With LDA, we obtain for the (100) surface of SnTe5 in P2/m (21.9 Å film) a calculated energy band gap of 0.00 eV.